DFT results

Compound; Space group; Case; Functional; Remark; Result
oxygen vacancy in amorphous indium–gallium–zinc oxide (In:Ga:Zn atomic ratio 4:1:1); -; 174-atom sample no. 5; DD-PBE0; "a learned potential made the glass; not checked against measurements; the highest saddle's energy is only estimated; a lower path may be missing"; long-range migration enthalpy Em from the ground-state site, q = +2 1.66 eV
heavily doped Si (Fd-3m) with Sb substituting for 1.85% of the host atoms (9.2×10²⁰ cm⁻³); -; periodic array of neutral dopants, at the undoped r2SCAN lattice, no spin-orbit coupling; LAK on r2SCAN geometries; not checked against measurements; electron–dopant scattering potential (rms matrix element × cell volume) for states 1.09 Å⁻¹ apart and 0.14 eV from the band edge 24 eV Å³
gas-phase dissociation IrMe(CO)3⁺ → Ir(CO)3 + CH3⁺; -; -; ωB97M-V//ωB97X-D3(BJ); not checked against measurements; energy of dissociation at 0 K 4.36 eV
c-boron nitride; -; P_B center, neutral; HSE06 (partly with r2SCAN force constants) + T-matrix; "not checked against measurements; from a small supercell, whose images affect the defect strongly"; phonon-scattering resonance frequency f_res 9.3 THz
Na + Te system (two neutral atoms in free space); -; lowest electronic state found, spin-unrestricted; scalar-relativistic r2SCAN; -; "⟨S^2⟩ at 0.7 Å separation 0.75; ⟨S^2⟩ at 0.8 Å separation 0.76; ⟨S^2⟩ at 0.9 Å separation 0.76; ⟨S^2⟩ at 1 Å separation 0.76; ⟨S^2⟩ at 1.1 Å separation 0.76; ⟨S^2⟩ at 1.2 Å separation 0.76"
extra strontium atom in organosilicate glass (SiCOH) in which every Si bears one methyl group; -; charge +1, Fermi level at mid-gap, mean over cells' lowest sites; HSE06 on r2SCAN geometries; "not checked against measurements; the glass is a bond-switching model"; incorporation energy relative to an isolated Sr atom -1.50 eV
reaction RhCp(CO)2(g) + 5 O2(g) → Rh(s) + 5 CO2(g) + 2 CO(g) + 5/2 H2(g); -; -; r2SCAN+rVV10//rev-vdW-DF2; this method missed its lab check, putting depositions too far uphill; "reaction energy (electronic) -18.52 eV; ΔG at 200 °C with each gas at 1 bar -20.84 eV; ΔG at 300 °C with each gas at 1 bar -21.24 eV; ΔG at 400 °C with each gas at 1 bar -21.65 eV"
ruthenium monosilicide (RuSi); Pm-3m, no. 221; C interstitial migration; RPBE + harmonic transition-state theory on rescaled r2SCAN geometries and vibrations; "not checked against measurements; most of the impurity would be trapped at vacancies, so a measured diffusivity would be lower"; "log10 of the diffusion coefficient in m²/s at 100 °C -25.2; log10 of the diffusion coefficient in m²/s at 400 °C -16.7; log10 of the diffusion coefficient in m²/s at 800 °C -12.8; diffusion Ea (local Arrhenius slope, 400 °C) 1.41 eV; log₁₀ of the diffusivity prefactor in m²/s at 400 °C -6.1"
the gas-phase ligand exchange Nb(CH3O)5 + Si2H6 → NbH(CH3O)4 + CH3OSiH2SiH3; -; -; ωB97M-V//ωB97X-D3(BJ); "not checked against measurements; the saddle lies below the separated products"; H(TS) − H(separated reactants) at 298 K on the singlet (S = 0) surface 23.4 kJ/mol
B31 nickel monosilicide; -; migration of the Pt_Ni–V_Ni pair, path: the lowest for long-range travel along one line; DFT-PBEsol; not checked against measurements; diffusion barrier 2.51 eV
face-centered cubic aluminum; -; V_Al–Si_Al complex, in the lowest form on its migration path; RPBE; "a rival form or path lies close; the same calculation in PBEsol missed its lab check"; "P_min, lowest principal value of the elastic dipole tensor Pij (P > 0 for expansion) -4.2 eV; median of the three elastic dipole tensor eigenvalues (positive when the crystal tends to expand) -3.5 eV; largest eigenvalue of the defect force-dipole tensor (positive when the defect expands the lattice) -3.5 eV"
Al₂O₃(0001) (α phase, clean surface); -; "O atom (bonded to C, and to Al of the surface; one of 2 alike) of intact adsorbed CoCp(CO)2, coverage 0.73 per nm²"; r2SCAN on r2SCAN+rVV10 geometries; -; net Bader charge of the oxygen atom in the ground state -1.27 e
indium gallium zinc oxide (ZnInGaO₄); R3m, no. 160; Al_Ga center, ordered model, neutral, averaged over directions; r2SCAN + T-matrix and Boltzmann transport; "this method missed its lab check; the real, disordered material conducts heat much less well"; defect density required to reduce the lattice thermal conductivity by 10% at 300 K 4.3e+20 cm⁻³
Cu₂O(100) with 5.6 bridging OH/nm² (model of native copper oxide); -; dichlorobis(cyclopentadienyl)hafnium adsorbed, 1.43 nm² cell, gas at 10 Pa; transition-state theory on r2SCAN+rVV10; not checked against measurements; log10(θ) at adsorption-desorption equilibrium for the intact molecule, 250 °C, reactions ignored -3.1
4H-SiC(0001), with one OH on each top Si atom; -; "surface O atom (bonded to H and Si, and to Hf of the adsorbate; donating an H bond to O; level with the adsorbate-free surface's top heavy atom; one of 3 alike) beside intact adsorbed HfF4, coverage 1.02 per nm²"; HSE06 ΔSCF on r2SCAN+rVV10 geometries; "its lab check passed, but had no case like this; an idealized termination"; EB(O 1s) (adsorbate-free surface E_vac = 0, calibrated to one experimental line) 537.48 eV
the gas-phase reaction ReCl(CO)5 → Re(CO)5 + Cl; -; -; a collision-limit estimate on ωB97M-V//PBE0-D3(BJ); not checked against measurements; "log10 of an upper bound on the high-pressure rate constant in s⁻¹ at 200 °C -23.1; log10 of an upper bound on the high-pressure rate constant in s⁻¹ at 300 °C -16.1; log10 of an upper bound on the high-pressure rate constant in s⁻¹ at 400 °C -11.2"
ZB indium phosphide; -; As_P center, neutral; PBEsol (partly with r2SCAN force constants) + T-matrix and Boltzmann transport; the same calculation in r2SCAN missed its lab check; "defect density required to reduce the lattice thermal conductivity by 10% at 300 K 1.4e+19 cm⁻³; defect density required to reduce the lattice thermal conductivity by 50% at 300 K 3.3e+20 cm⁻³"
β-Si3N4(0001) with 6.0 F and 6.0 NH per nm², after replacing 2.0 N per nm² by 3 F each; -; reaction N(surface) + 3 HF(g) → 3 F(surface) + NH3(g), 1.50 nm² cell; rev-vdW-DF2//r2SCAN+rVV10; "not checked against measurements; a rebuilt layer, which a real surface needn't reach"; "mean differential reaction energy over the range from zero to this coverage -2.30 eV; interval-averaged reaction energy (coverage from 1.3/nm² to the current coverage) -2.77 eV"
ScF₃(100) slab at its fivefold-coordinated site; -; ligand transfer F* + Hacac → acac* + HF, which hands acac to a top Sc atom (originally bonded to 5 F), 1.62 nm² cell; r2SCAN+rVV10; not checked against measurements; "E_ads before reaction (negative = bound) -1.89 eV; E_rxn, isolated reactants to isolated products -0.86 eV; ΔE from separated reactants to adsorbed products, prior to desorption -1.83 eV; ΔE_des of the gaseous product 0.97 eV"
am-SiO₂ with 4.1 F per nm² of surface; -; etch step (*O)2SiF2 + F(g) → (*O)SiF3 + *O• (F• breaking the Si-O back bond, from the Si side), at a site where one Si atom starts bonded to F at 1.56, F at 1.58, O at 1.60, O at 1.61 Å, 1.45 nm² cell; RPBE//r2SCAN+rVV10; "not checked against measurements; one patch of a glass that a learned potential made; one site of one small amorphous model; the surface is metastable, as it has a lower form"; "E_ads before reaction (negative = bound) -0.03 eV; product energy with respect to the separated reactants -0.81 eV"
ferroelectric Pca2_1 Hf₀.₅Zr₀.₅O₂(001) film sandwiched between Mo(110) electrodes under short-circuit conditions; -; 8 cation planes thick, ordered alloy, at +2% biaxial strain, bcc Mo strained to fit the film, abrupt single-domain model, polarization counted from cubic fluorite, planes counted from the interface that the polarization points away from; r2SCAN+rVV10; not checked against measurements; "average Bader charge of the cations in cation plane 1 2.43 e; average Bader charge of the cations in cation plane 2 2.67 e; average Bader charge of the cations in cation plane 3 2.67 e; average Bader charge of the cations in cation plane 4 2.67 e; average Bader charge of the cations in cation plane 5 2.67 e; average Bader charge of the cations in cation plane 6 2.67 e"
hydroxylated m-HfO₂(001) (7.6 bridging OH nm⁻²); -; etch step *Hf + *OH + HF(g) + H2O(g) → *Hf-F + H2O(g) + H2O(g) (HF turning OH into H2O, with H2O as the proton's relay), 1.06 nm² cell; rev-vdW-DF2//r2SCAN+rVV10; not checked against measurements; "combined adsorption energy of the two reactant molecules before reaction (negative = exothermic) -1.47 eV; E_rxn, isolated reactants to isolated products 0.10 eV; ΔE from separated reactants to adsorbed products, prior to desorption -1.56 eV"
the reaction CH3NC(CH3)O* + O* → CH3C(O)NCH2* + OH* on Ru(10-15); -; -; RPBE//rev-vdW-DF2; not checked against measurements; ΔEr (each adsorbed species calculated separately) 0.43 eV
amorphous In-Ga mixed oxide with a molar In-to-Ga ratio of 1:2; -; O atom (bonded to 3 In and 1 Ga at 2.10 to 2.23 Å), defect-free, quenched sample 1; HSE06 on r2SCAN geometries; "such values missed their lab check; a learned potential made the glass"; ¹⁷O QCC (C_Q) -1.80 MHz
bare Ir(111) slab; -; "surface Ir atom (bonded to 9 Ir, and to C of the adsorbate; 0.1 Å above the adsorbate-free surface's top heavy atom; one of 2 alike) beside intact adsorbed C2H4, coverage 0.98 per nm²"; RPBE ΔSCF on r2SCAN+rVV10 geometries; -; "Fermi-referenced Ir 4f7/2 XPS binding energy calibrated to a single measured peak 60.44 eV; Ir 4f7/2 binding energy shift relative to the substrate peak -0.36 eV"
dicalcium nitride (Ca₂N); R-3m, no. 166; r2SCAN structure; LAK + Boltzmann transport with a constant mean free path; "the same calculation in r2SCAN missed its lab check; without dispersion, so weakly bound layers or chains may lie too far apart; so anisotropic that a polycrystal's value can lie far from the mean"; "Hall carrier density at 295 K from the absolute value of the average Hall coefficient 2.04 ×10²² cm⁻³; Hall mobility at 295 K divided by the mean free path in nm 0.939 cm² V⁻¹ s⁻¹"
Ge–Si oxidation by HO₂⁻(aq) in SiGe modeled as the Ge(GeH₃)(SiH₃)(OH)-SiH₃ cluster; -; 3 further explicit waters, etchant at 1 mol/L, multistep oxidation; LC-ωPBE-D3(BJ)/SMD//B3LYP-D4; this method missed its lab check; Gibbs energy ΔG of the post-reactive complex relative to the reactants at infinite separation (25 °C) -437.1 kJ/mol
La on Hf's site in a stack of monoclinic HfO2(001) between Ti3AlC(001) electrodes; -; 5.3 Å from the electrode's outer plane at interface 1, in the monoclinic HfO2, at a site bonded to 7 O, 7.5×10¹³ per cm²; LAK; "one site in one model; far spins add noise; not checked against measurements"; energy of formation with respect to double hexagonal close-packed lanthanum and hexagonal close-packed hafnium, with the Fermi level set by the electrode 0.43 eV
gas-phase oxidative addition Pt(CH3)2(cod) + NH3 → PtH(CH3)2(NH2)(cod); -; cod: 1,5-cyclooctadiene; ωB97X-D3(BJ); -; "Pt Hirshfeld charge (first reactant) 0.36 e; second reactant's reacting N–H bond length 1.01 Å; MBO(N–H) for the reacting bond in the second reactant 1.00; Hirshfeld charge at the N center of the second reactant -0.33 e"
otherwise clean Si(001)-2×1, with its top layer of Ge; -; "reaction BH* → B* + H* (decomposition of an adsorbed fragment; the group's H moves to a surface Ge atom that is two bonds from its site) bridging the two atoms of one dimer (Ge and Ge), 2.36 nm² cell"; rev-vdW-DF2//r2SCAN+rVV10; r2SCAN+rVV10 missed its lab check on barriers; forward activation energy 1.52 eV
heavily doped SiGe (F-43m) with 3.12% substitution of Ge by Al ([Al] = 7.3×10²⁰ cm⁻³); -; ordered alloy, periodic array of neutral dopants, at the undoped r2SCAN lattice, no spin-orbit coupling; LAK on r2SCAN geometries; not checked against measurements; EV − EF (undoped host with the same number of holes in jellium) 0.289 eV
free-standing (10-11) film of 6 cation layers cut from hexagonal (P-3m1) La2O3; -; indexed on a 3.9 × 3.9 × 6.1 Å cell, bare; HSE06 on r2SCAN+rVV10 geometries; "this method missed its lab check; the k-mesh can miss a band edge"; average bulk-referenced IP of the two surfaces 2.80 eV